SrLaCu2Sb2 in P-3m1, (11-20) surface, 4.4 Å film by SG4 => electronic density of states near the Fermi level (within about 0.2 eV) 0.685 states/eV per atom
Sb1 Sc1 Se1 Te2 in C2/m, isolated sheet, 1 ML by PET-OMAD-S (machine-learned potential) (remark: doubtful: it includes the strain energy of another functional's geometry) => formation energy from the elements -0.78 eV/atom